Calculated properties

Task: estimate the r2SCAN + SOC result for BaPt2S3 (P4_12_12, #92).
Answer: valence spin splitting 5 meV, conduction spin splitting 5 meV and conduction spin splitting coefficient α 0.12 eV Å

Task: estimate the r2SCAN + SOC result for Au2InSbSe4 (P1, #1).
Answer: valence spin splitting 38 meV, conduction spin splitting 6 meV and conduction spin splitting coefficient α 0.33 eV Å

Q: What does r2SCAN + SOC give for C19H17ClO (P2_1, #4)?
A: The valence spin splitting is 0.00 meV and the conduction spin splitting is 0.00 meV.

Task: estimate the r2SCAN + SOC result for IrSbTe (P2_13, #198).
Answer: valence spin splitting 49 meV, conduction spin splitting 1 meV and conduction spin splitting coefficient α 0.05 eV Å

Q: What does r2SCAN + SOC give for KLiSi2O5 (P2_1, #4)?
A: The valence spin splitting is 2 meV and the conduction spin splitting is 0.00 meV.

Task: estimate the r2SCAN + SOC result for NaLaCr2O8 (I-4m2, #119).
Answer: valence spin splitting 0.00 meV and conduction spin splitting 0.00 meV

Task: estimate the r2SCAN + SOC result for C11H16ClNO2 (P-1, #2).
Answer: valence spin splitting 0.00 meV, valence spin splitting coefficient α 0.00 eV Å, conduction spin splitting 0.00 meV and conduction spin splitting coefficient α 0.00 eV Å

Q: What does r2SCAN + SOC give for KLiWO4·H2O (Pbca, #61)?
A: The valence spin splitting is 0.00 meV, the valence spin splitting coefficient α is 0.00 eV Å, the conduction spin splitting is 0.00 meV and the conduction spin splitting coefficient α is 0.00 eV Å.

Q: What does r2SCAN + SOC give for Ga2Se5 (I4/m, #87)?
A: The valence spin splitting is 0.00 meV, the valence spin splitting coefficient α is 0.00 eV Å, the conduction spin splitting is 0.00 meV and the conduction spin splitting coefficient α is 0.00 eV Å.

Task: estimate the r2SCAN + SOC result for RbNaAgP (P21/m).
Answer: valence spin splitting 0.00 meV, valence spin splitting coefficient α 0.00 eV Å, conduction spin splitting 0.00 meV and conduction spin splitting coefficient α 0.00 eV Å

Task: estimate the r2SCAN + SOC result for RbTl2AuO2 (Pnnm, #58).
Answer: valence spin splitting 0.00 meV, valence spin splitting coefficient α 0.00 eV Å, conduction spin splitting 0.00 meV and conduction spin splitting coefficient α 0.00 eV Å

Q: What does r2SCAN + SOC give for LiBeInBr4 (P21/m)?
A: The valence spin splitting is 0.00 meV, the valence spin splitting coefficient α is 0.00 eV Å, the conduction spin splitting is 0.00 meV and the conduction spin splitting coefficient α is 0.00 eV Å.

Q: What does r2SCAN + SOC give for CaAu2F12 (P-4m2, #115)?
A: The valence spin splitting is 0.00 meV and the conduction spin splitting is 0.00 meV.

Q: What does r2SCAN + SOC give for Rb2SrGeCl6 (P2_1/c, #14)?
A: The valence spin splitting is 0.00 meV, the valence spin splitting coefficient α is 0.00 eV Å, the conduction spin splitting is 0.00 meV and the conduction spin splitting coefficient α is 0.00 eV Å.

Q: What does r2SCAN + SOC give for ordered Cs0.25Rb0.5K0.25I (P2/m, #10)?
A: The valence spin splitting is 0.00 meV, the valence spin splitting coefficient α is 0.00 eV Å, the conduction spin splitting is 0.00 meV and the conduction spin splitting coefficient α is 0.00 eV Å.

Task: estimate the r2SCAN + SOC result for Ba4ZrSe6 (R-3c).
Answer: valence spin splitting 0.00 meV, valence spin splitting coefficient α 0.00 eV Å, conduction spin splitting 0.00 meV and conduction spin splitting coefficient α 0.00 eV Å

Task: estimate the r2SCAN + SOC result for C13H12Cl2N4OS (P-1, #2).
Answer: valence spin splitting 0.00 meV, valence spin splitting coefficient α 0.00 eV Å, conduction spin splitting 0.00 meV and conduction spin splitting coefficient α 0.00 eV Å

Q: What does r2SCAN + SOC give for K6GaP5 (Pmmn)?
A: The valence spin splitting is 0.00 meV, the valence spin splitting coefficient α is 0.00 eV Å, the conduction spin splitting is 0.00 meV and the conduction spin splitting coefficient α is 0.00 eV Å.

Task: estimate the r2SCAN + SOC result for InCl5 (P2/m).
Answer: valence spin splitting 0.00 meV, valence spin splitting coefficient α 0.00 eV Å, conduction spin splitting 0.00 meV and conduction spin splitting coefficient α 0.00 eV Å

Q: What does r2SCAN + SOC give for BaBi2Nb2O9 (I4/mmm, #139)?
A: The valence spin splitting is 0.00 meV, the valence spin splitting coefficient α is 0.00 eV Å, the conduction spin splitting is 0.00 meV and the conduction spin splitting coefficient α is 0.00 eV Å.

Q: What does r2SCAN + SOC give for K2Ca2BiSb (P4mm, #99)?
A: The valence spin splitting is 0.00 meV, the conduction spin splitting is 0.00 meV and the conduction spin splitting coefficient α is 0.05 eV Å.

Q: What does r2SCAN + SOC give for Ba2ZnCl6 (P2_1/c, #14)?
A: The valence spin splitting is 0.00 meV, the valence spin splitting coefficient α is 0.00 eV Å, the conduction spin splitting is 0.00 meV and the conduction spin splitting coefficient α is 0.00 eV Å.

Q: What does r2SCAN + SOC give for RbCr2RhO8 (C2/m, #12)?
A: The valence spin splitting is 0.00 meV, the valence spin splitting coefficient α is 0.00 eV Å, the conduction spin splitting is 0.00 meV and the conduction spin splitting coefficient α is 0.00 eV Å.

Task: estimate the r2SCAN + SOC result for Sr3OS2 (P-3m1).
Answer: valence spin splitting 0.00 meV, valence spin splitting coefficient α 0.00 eV Å, conduction spin splitting 0.00 meV and conduction spin splitting coefficient α 0.00 eV Å

Q: What does r2SCAN + SOC give for In2Sn3S7 (P2_1/m, #11)?
A: The valence spin splitting is 0.00 meV, the valence spin splitting coefficient α is 0.00 eV Å, the conduction spin splitting is 0.00 meV and the conduction spin splitting coefficient α is 0.00 eV Å.

Task: estimate the r2SCAN + SOC result for C26H32F2S2 (P-1, #2).
Answer: valence spin splitting 0.00 meV, valence spin splitting coefficient α 0.00 eV Å, conduction spin splitting 0.00 meV and conduction spin splitting coefficient α 0.00 eV Å

Q: What does r2SCAN + SOC give for ZnIn2S4 (P2/m, #10)?
A: The valence spin splitting is 0.00 meV, the valence spin splitting coefficient α is 0.00 eV Å, the conduction spin splitting is 0.00 meV and the conduction spin splitting coefficient α is 0.00 eV Å.

Task: estimate the r2SCAN + SOC result for LuAg(SO4)2 (P2_1/m, #11).
Answer: valence spin splitting 0.00 meV, valence spin splitting coefficient α 0.00 eV Å, conduction spin splitting 0.00 meV and conduction spin splitting coefficient α 0.00 eV Å

Task: estimate the r2SCAN + SOC result for RuSe2 (P2_1/m, #11).
Answer: valence spin splitting 0.00 meV, valence spin splitting coefficient α 0.00 eV Å, conduction spin splitting 0.00 meV and conduction spin splitting coefficient α 0.00 eV Å

Task: estimate the r2SCAN + SOC result for FrCdCl3 (Pm-3m).
Answer: valence spin splitting 0.00 meV, valence spin splitting coefficient α 0.00 eV Å, conduction spin splitting 0.00 meV and conduction spin splitting coefficient α 0.00 eV Å

Task: estimate the r2SCAN + SOC result for CaMo2O7 (P2_1, #4).
Answer: valence spin splitting 2 meV and conduction spin splitting 20 meV

Q: What does r2SCAN + SOC give for Li2HfCl6 (P-31c, #163)?
A: The valence spin splitting is 0.00 meV, the valence spin splitting coefficient α is 0.00 eV Å, the conduction spin splitting is 0.00 meV and the conduction spin splitting coefficient α is 0.00 eV Å.